First-principles data

Crystal, System, Method, Remark, Initial-state O 1s core-level shift (CLS) from the mean O binding energy in the defect-free film [eV], Change in the atom's initial-state O 1s binding energy on introducing the defect [eV]
a-InGaZnO4 cooled at a rate of 270 × 10¹² K/s, "O atom (bonded to 2 In and 2 Zn; 2.54 Å from the defect) at an O vacancy (charge 0; the missing O was bonded to 2 In, 1 Ga and 1 Zn; nearest metals Ga at 1.5 Å, Zn at 2.2 Å, In at 2.3 Å, In at 2.8 Å and Ga at 3.3 Å)", r2SCAN, not checked against measurements; a learned potential made the glass; with the core hole its sign may differ, -0.34, 0.23